Compound; Space group; System; Functional; Remark; Result
the gas-phase ligand exchange HfI4 + Si2H6 → HfHI3 + SiH3SiH2I; -; -; ωB97M-V//ωB97X-D3(BJ); "not checked against measurements; the saddle lies below the separated products"; enthalpy of the singlet transition state relative to the separated reactants at 298 K 95.4 kJ/mol
the reaction CH3NH2* → CH3NH* + H* on Mo(321); -; -; harmonic transition-state theory on rev-vdW-DF2; this method missed its lab check on barriers; "200 °C forward rate constant, log10(k/s⁻¹) 7.4; 300 °C forward rate constant, log10(k/s⁻¹) 8.3; 400 °C forward rate constant, log10(k/s⁻¹) 9.0; log10 of the reverse reaction rate per site in s⁻¹ at unit coverages and 300 °C -3.3; log10 of the probability of reaction per surface impingement from the gas at 300 °C 0.0"
wz-Ga0.75Sc0.25N with a cation-site La concentration of 8.33%; -; cell and ions relaxed to zero stress, single Ga32Sc12La4N48 SQS cell; hybrid DFT (HSE06); not checked against measurements; c-axis longitudinal speed of sound under open-circuit conditions 6.81 km s⁻¹
diamond cubic Si; Fd-3m; Cu–Zn complex (Cu_i–Zn_Si), charge 0, spin 1/2, about Cs symmetry, nucleus: Si with 3 Si at 2.34 to 2.36 Å, 1 Zn at 2.42 Å and 1 Cu at 2.64 Å, 3.93 Å from the atom with the most spin; DD-PBE0 on HSE06 geometries; -; net unpaired spin inside the atomic Voronoi polyhedron 0.005 electrons
amorphous Ta2O5 with 4.7 OH/nm²; -; inhibitor layer of pyridine (bound by pyridine → pyridine*), grafting density 0.8 molecules/nm², 1.27 nm² simulation cell; transition-state theory on r2SCAN+rVV10; "this method missed its lab check on layers' densities and losses; one patch of a glass that a learned potential made; the slab has a lower form"; "log10 of the molecular desorption rate constant in s⁻¹ at 150 °C 0.8; log10 of the molecular desorption rate constant in s⁻¹ at 250 °C 3.9; log10 of the molecular desorption rate constant in s⁻¹ at 350 °C 6.0; log10 of the molecular desorption rate constant in s⁻¹ at 450 °C 7.5"
a-In–Ga–Zn–O with cation ratio In:Ga:Zn = 2:1:3; -; "Zn atom (bonded to 3 O and 1 H; to 4 O without the defect; 2.01 Å from the defect) at an O vacancy holding one H (charge +1; as H on metal; the missing O was bonded to 1 In, 1 Ga and 2 Zn; nearest metals Ga at 1.8 Å, Zn at 2.0 Å, Zn at 2.4 Å, In at 2.6 Å and Zn at 3.5 Å)"; HSE06 on r2SCAN geometries; "such values missed their lab check; a learned potential made the glass"; nuclear quadrupole coupling constant C_Q of ⁶⁷Zn 29.4 MHz
P21/c HfO2 co-doped with 6.25% Nb on the cation sublattice and 3.12% N on the anion sublattice; -; cell and ions relaxed to zero stress, single Hf30Nb2O62N2 SQS cell; DFT (LDA); not checked against measurements; mean optical dielectric constant 5.22
SiHBr2_ads → SiHBr_ads + Br_ads on silicon-terminated TiSi2(111) with the C54 structure; -; -; harmonic transition-state theory on optB88-vdW//rev-vdW-DF2; "the same calculation in rev-vdW-DF2 missed its lab check on barriers; the saddle has no imaginary mode on a rigid slab"; "200 °C forward rate constant, log10(k/s⁻¹) 11.4; 300 °C forward rate constant, log10(k/s⁻¹) 11.6; 400 °C forward rate constant, log10(k/s⁻¹) 11.8; log10 of the reverse reaction rate per site in s⁻¹ at unit coverages and 300 °C 10.4"
one added water molecule (whole or as two hydroxyls) in amorphous In-Ga-Zn oxide (In:Ga:Zn = 1:2:1); -; at a site beside a void where it rests at charge 0 as two hydroxyls, with O bonded to Ga at 1.94 Å, Zn at 2.23 Å, In at 2.29 Å, and O bonded to Ga at 2.10 Å, Ga at 2.13 Å, Zn at 2.44 Å, Fermi level at the conduction band minimum, against water vapour; DFT (r2SCAN); "a learned potential made the glass; not checked against measurements, and a related check on crystals missed; without dispersion; one site in one model"; charged-state formation energy (q = 0) -0.70 eV
gaseous LaEtCl2; -; -; PBE0-D3(BJ); -; "permanent electric dipole moment 4.41 D; ε_HOMO -6.67 eV; calculated HOMO–LUMO gap 4.70 eV; zero-point vibrational correction 167.4 kJ/mol; S⦵(298 K) 401 J/(mol K); strongest IR band position (harmonic) 307 1/cm"
the gas-phase dissociative ionization e⁻ + CoCl(OH) → Co(OH)⁺ + Cl + 2 e⁻; -; -; PBE0-D3(BJ)//ωB97X-D3(BJ); not checked against measurements; thermochemical onset at 0 K 12.42 eV
4-atom In cluster on Ru(0001), with a full layer of H in fcc hollows; -; unreacted with the surface; DFT-PBEsol; the same calculation in r2SCAN+rVV10 missed its lab check; energy of the heaped or upright form less the flat-lying form 0.25 eV
gas-phase reaction HfI4 + SiF(OSiH3)3 → HfFI3 + SiI(OSiH3)3; -; "second reactant: a molecular model of a fluoride; surface modeled: silica"; r2SCAN-D4//ωB97X-D3(BJ); "not checked against measurements; another of the model's groups binds in the highest saddle, which may lie too low"; enthalpy of the singlet transition state relative to the separated reactants at 298 K 60.6 kJ/mol
pair of neutral Kr and Sn atoms in vacuum; -; spin treatment: unrestricted, state: lowest found; scalar-relativistic ωB97M-V; unlike r2SCAN's; number of spin-up minus spin-down electrons with the atoms 0.6 Å apart 2
clean CoSi2(111) surface with Si-Co-Si trilayer termination; -; HfCl4 adsorbed, simulation cell cross-section 1.10 nm²; transition-state theory on r2SCAN+rVV10; not checked against measurements; "activation energy of non-dissociative desorption at 250 °C (Arrhenius) 1.04 eV; lg(A/s⁻¹) for desorption of the undissociated molecule, T = 250 °C 17.0; log10 of the molecular desorption rate constant in s⁻¹ at 150 °C 4.6; log10 of the molecular desorption rate constant in s⁻¹ at 250 °C 7.0; log10 of the molecular desorption rate constant in s⁻¹ at 350 °C 8.6; log10 of the molecular desorption rate constant in s⁻¹ at 450 °C 9.7"
wz-Al0.75Sc0.25N with a cation-site La concentration of 16.7%; -; (0001) growth plane, 0% biaxial strain, disorder represented by a single quasi-random Al28Sc12La8N48 supercell; DFT-PBEsol; not checked against measurements; c-axis longitudinal speed of sound under open-circuit conditions 7.34 km s⁻¹
the gas-phase ion-pair formation e⁻ + OsOF3 → OsF3⁺ + O⁻ + e⁻; -; -; B2GP-PLYP-D3(BJ)//ωB97X-D3(BJ); not checked against measurements; thermochemical onset at 0 K 13.87 eV
the gas-phase dissociative ionization e⁻ + NH2Cl → NHCl + H⁺ + 2 e⁻; -; -; B2GP-PLYP-D3(BJ)//ωB97X-D3(BJ); not checked against measurements; thermochemical onset at 0 K 17.38 eV
reaction [TaO(OH)3(H2O)2] + C2H5NO2 ⇌ [TaO(C2H4NO2)(OH)2(H2O)] + 2 H2O in aqueous solution; -; ligand, in any protonation state: glycinate; PBE0-D3(BJ)/SMD//B3LYP-D4 with no outer waters; not checked against measurements, and ωB97M-V/SMD's mean absolute error on binding constants is 8.1 log units; log K at 25 °C 6.7
bare W(110); -; "reaction Hf(OiPr)4 → C12H27HfO4* + H* (by C-H scission; Hf(OiPr)4 = tetraisopropoxohafnium), 1.48 nm² cell, gas at 10 Pa"; transition-state theory on rev-vdW-DF2//r2SCAN+rVV10; "this method missed its lab check on sticking probabilities; with estimated vibrations"; "Ea(from adsorbed state, 250 °C) in the Arrhenius rate law 0.50 eV; log k (base 10, k in s⁻¹) for the surface reaction from the adsorbed state at 250 °C 7.9; base-10 logarithm of the reverse rate coefficient in s⁻¹ at 250 °C 2.3; log10 of the probability of reaction per gas-surface collision at 250 °C 0.0"
aqueous cleavage of the Ti-N bond of Ti(OOH)(OH)2-NHTi(OH)3 (a cluster model of titanium nitride in peroxide) by water; -; neat H₂O, hydrolytic route, 3 added explicit H₂O; r2SCAN-D4/SMD//B3LYP-D4; "this method missed its lab check; the change with temperature is unreliable; the metal has fewer neighbors than in many solids, so may react far more easily than its film; the metal may hold too few waters; ωB97M-V's barriers on metals are below measured ones; forms with a further bridge, which can be much lower, were left out"; "per-bond log10 TST rate (rate in s⁻¹) in water alone at T = 80 °C 10.0; per-bond log10 TST rate (rate in s⁻¹) in water alone at T = 160 °C 9.6"
vacancy-compensated Sc-doped Pca2₁ Hf0.5Zr0.5O2, Sc on 6.25% of cation sites and vacancies on 1.56% of O sites; -; (001) thin film, in-plane biaxial strain +2%, one Hf15Zr15Sc2O63 quasirandom supercell, homogeneous ferroelectric switching along the Pbcm path in which O²⁻ penetrates the cation planes; r2SCAN+rVV10; not checked against measurements; "ferroelectric switching barrier 153.7 meV per formula unit; energy difference between the reversed and initial states at fixed dopant positions 2.9 meV per formula unit; spontaneous polarization Ps (half the switched charge along c) 69.2 μC/cm²"
c-BN; -; interstitial B, charge 0, spin 1/2, about C2v symmetry, nucleus: N with 3 B at 1.28 to 1.43 Å, with the most spin; PBEsol on HSE06 geometries; -; "¹⁴N isotropic hyperfine coupling constant 9.94 MHz; nitrogen-14 anisotropic hyperfine parameter (A∥ − a)/2 25.2 MHz; ¹⁴N quadrupole coupling constant e²qQ/h -2.31 MHz; net unpaired spin inside the atomic Voronoi polyhedron 0.419 electrons"
unimolecular decomposition of Ga(GeH3)Cl2(g) to Ga(GeH3)Cl(g) and Cl(g); -; -; PBE0-D3(BJ)//ωB97X-D3(BJ); not checked against measurements; BDE at 0 K 4.19 eV
additional H atom in a-Pd78Cu6Si16; -; single cell, highest saddle point on the lowest-barrier percolation path, Pd neighbors at 1.66, 1.72 and 1.74 Å, no ZPE correction; RPBE on rescaled r2SCAN geometries; "the same calculation in r2SCAN missed its lab check on diffusion barriers; for H in metallic glasses such barriers are mostly above the measured ones; a learned potential made the glass"; "activation energy Qp for permeation from gaseous H2 on a per-atom basis 0.22 eV; diffusion activation energy ED 0.31 eV"
Co_Pd in free-standing monolayer penta-PdSe2; -; -; rev-vdW-DF2; "a lower bound, as the guest's own compounds aren't counted; not checked against measurements"; "E_form (neutral, Se-rich, hcp Co reservoir) 0.45 eV; E_form (neutral, Pd-rich, hcp Co reservoir) 0.83 eV"
wurtzite ZnO; -; (0001) film at +1% biaxial strain; DFT (r2SCAN); the same calculation in r2SCAN+rVV10 missed its lab check; "electronic dielectric constant in the basal plane 4.36; ε∞,∥ 4.38"
O vacancy in the vicinity of the a-In3GaZn2O8/a-Al2O3 interface; -; 2.1 Å into the amorphous Al2O3 from interface 2, total charge +1, reaction: H in the O vacancy → the vacancy + H on a nearby anion; HSE06 + transition-state theory with a kT/h prefactor; "one path at one site in one model; the products have a lower arrangement; not checked against measurements"; "base-10 logarithm of the reverse rate constant (s⁻¹) including zero-point energy at 125 °C 7.4; base-10 logarithm of the reverse rate constant (s⁻¹) including zero-point energy at 400 °C 9.9"
clean NiSi(010) (Pnma setting, b the shortest axis); -; "surface Ni atom (bonded to 4 Si, and to F of the adsorbate; 0.1 Å above the adsorbate-free surface's top heavy atom) beside intact adsorbed WF6, coverage 0.89 × 10¹⁴ cm⁻²"; RPBE ΔSCF on r2SCAN+rVV10 geometries; "its lab check passed, but had no case like this; the thin slab distorts; the surface is metastable, as it has a lower form; partly dissociated, with a bond stretched by over 18%; its calibration, in a metal, may not carry over; at best metastable, as a reacted form is lower"; Ni 2p3/2 binding energy (referenced to the Fermi level, calibrated to one measured line) 852.67 eV
gas-phase reaction MoF6 + Si(NH2)4 → Mo(NH2)F5 + SiF(NH2)3; -; "second reactant: a molecular model of an amino group; surface modeled: silicon nitride"; transition-state theory with Eckart tunneling on r2SCAN-D4//ωB97X-D3(BJ); not checked against measurements; "log₁₀[k∞(100 °C)/(cm³ molec⁻¹ s⁻¹)] -18.0; log₁₀[k∞(200 °C)/(cm³ molec⁻¹ s⁻¹)] -17.5; log₁₀[k∞(300 °C)/(cm³ molec⁻¹ s⁻¹)] -17.2; log₁₀[k∞(400 °C)/(cm³ molec⁻¹ s⁻¹)] -16.9"
InGaZnO4 (amorphous); -; "Ga atom (bonded to 4 O; 3.66 Å from the defect) at interstitial H (charge -1; as a hydroxyl; nearest metals Zn at 2.4 Å, Zn at 2.5 Å, Ga at 2.5 Å, Ga at 2.5 Å and In at 2.8 Å)"; DFT (r2SCAN); "such values missed their lab check; a learned potential made the glass; metals trap two of the electrons, and in HSE06 such forms are almost never as stable as charge +1"; "⁷¹Ga quadrupolar coupling constant C_Q -13.1 MHz; electric-field-gradient (EFG) asymmetry η 0.88"
amorphous phase of ZrO2; -; reaction Zr-O + H2O → Zr-OH + H-O of one molecule with one Zr-O bond, one scissile bond of 1.99 Å selected for a low-lying transition state, with 6 O around the target Zr and 2 Zr around the leaving O, whose other bond is at 119° to it; r2SCAN+rVV10; "a learned potential made the glass; other bonds change too"; ZPE correction to the energy of the reactant complex (relative to the isolated molecule and pristine glass) 0.10 eV